Calculated properties

orthorhombic AlGaN$_{2}$ (010) on top of cubic Ta (100); r2SCAN+rVV10 (remark: an idealized interface; this method failed its lab check); inverse interface capacitance with both electronic and lattice screening: -1.7 m²/F; relaxed-ion equivalent oxide thickness change ΔEOT: -0.6 Å
K$_{0.5}$Ag$_{0.5}$Nb$_{0.5}$Sb$_{0.5}$O$_{3}$/PbZrO$_{3}$ grown on NdScO$_{3}$(001); a dielectric-dependent hybrid + spin-orbit coupling (remark: this method failed a lab check: barrier for electrons); conduction band offset (PbZrO$_{3}$ relative to K$_{0.5}$Ag$_{0.5}$Nb$_{0.5}$Sb$_{0.5}$O$_{3}$): 0.155 eV
crystalline Zr$_{3}$HfN$_{4}$ electrode on a-ZrO$_{2}$, with 4.5 interfacial O atoms per nm²; DFT-r2SCAN (remark: a learned potential made the glass); electrode work function (WF) after interface cleavage: 5.434 eV
film of BeCu on Si (111); r2SCAN with HSE06 band edges (remark: this method failed its lab check); Schottky barrier height for electrons: 0.64 eV; Schottky barrier height for holes: 0.48 eV
WSeS on ZrSeS; r2SCAN+rVV10 with HSE06 band edges; conduction band offset (WSeS relative to ZrSeS): 0.856 eV
Pm-3m SrTiO3(110) on P-4m2 AlGaAs2(100) [zincblende (110)]; r2SCAN+rVV10; interface separation energy: 1.72 J/m^2; shortest film–substrate distance: 1.81 Å; interface dipole potential step ΔV: -1.64 eV
orthorhombic YGe$_{3}$ (010) on top of rhombohedral CaCN$_{2}$ (01$\bar{1}$2); r2SCAN+rVV10; shortest film–substrate distance: 2.05 Å
Mo$_{2}$N (001) (anti-anatase type) with an Ir (111) overlayer; r2SCAN+rVV10 (remark: this method failed its lab check); work of interfacial separation per unit area: 4.26 J/m^2; work of adhesion (limited to the metal's work of cohesion): 4.26 J/m^2; Young's contact angle: 62 °
crystalline Mo$_{3}$ZrN$_{4}$ electrode on a-Al$_{2}$O$_{3}$, with 7 interfacial O atoms per nm²; DFT-r2SCAN (remark: a learned potential made the glass; this method failed its lab check); effective gate work function φ$_{m}$,eff: 5.721 eV
CaO (110) (rock salt type) with a Pt (111) overlayer; r2SCAN+rVV10; interlayer distance at the interface: 2.33 Å
Rh2Ge on AlGaN2(000-1); DFT-r2SCAN; interfacial energy: 2.15 J/m^2
amorphous SiO2/largely crystalline HfO2 with an oxide layer of 50% Be and 50% Mg, at 10.9×10¹⁴ cations/cm²; r2SCAN with HSE06's opening (remark: a learned potential made the glass; this method failed its lab check); calculated slab band-gap energy: 4.863 eV
largely disordered Tl electrode on a-ZrO$_{2}$, with 4.5 interfacial O atoms per nm²; DFT-r2SCAN (remark: a learned potential made the glass; this method failed its lab check); effective gate work function φ$_{m}$,eff: 4.907 eV
P-3m1 Pr2O2S(0001) on I4/mmm Ba2HfS4(001); r2SCAN+rVV10; interface separation energy: 0.70 J/m^2; shortest film–substrate distance: 2.57 Å; interface dipole potential step ΔV: 0.21 eV
orthorhombic Ca$_{2}$SnO$_{4}$ (010)/hexagonal GaN (0001)A heterointerface; r2SCAN+rVV10 with HSE06 band edges; valence band offset (Ca$_{2}$SnO$_{4}$ relative to GaN): -1.24 eV; conduction band offset (Ca$_{2}$SnO$_{4}$ relative to GaN): 0.04 eV
LaScO$_{3}$ (100) (orthorhombic perovskite type) with a CuPd (110) overlayer; r2SCAN+rVV10; interlayer distance at the interface: 2.02 Å
film of YGe on diamond (110); DFT-r2SCAN; interfacial energy: 3.72 J/m^2
bilayer with W$_{0.25}$Mo$_{0.75}$S$_{2}$ on top of HfSe$_{2}$; r2SCAN+rVV10; binding energy per unit area: 15.60 meV/Å^2; van der Waals gap: 3.43 Å; potential step due to the interface dipole: 0.005 eV
Ti2AlN on 3C-SiC(110); DFT-r2SCAN; interfacial energy: 0.67 J/m^2
Hf-terminated SrHfO$_{3}$ (010) (orthorhombic perovskite type) with a V (110) overlayer; r2SCAN+rVV10; interlayer distance at the interface: 1.45 Å
a-Zr$_{0.8}$Hf$_{0.2}$O$_{2}$/Si gate stack; dielectric-dependent PBE0 (remark: a learned potential made the glass; this method failed its lab check); calculated gate dielectric bandgap: 5.523 eV
tetragonal HgCdTe$_{2}$ (001) [zincblende (100)] on top of rhombohedral Ba$_{2}$PCl (10$\bar{1}$4); r2SCAN+rVV10; interface separation energy: 0.62 J/m^2; shortest film–substrate distance: 2.46 Å; interface dipole potential step ΔV: 1.13 eV
a-Ta$_{0.6}$B$_{0.4}$O$_{2.1}$/4H-SiC gate stack; DFT-r2SCAN (remark: a learned potential made the glass); dielectric film density: 4.971 g/cm^3; ion-clamped dielectric constant of the insulator: 3.131
P63/mmc MoTe2(0001) on I41/amd ScVO4(100); r2SCAN+rVV10 with HSE06 band edges; valence band offset (MoTe$_{2}$ relative to ScVO$_{4}$): 3.49 eV; conduction band offset (MoTe$_{2}$ relative to ScVO$_{4}$): 0.56 eV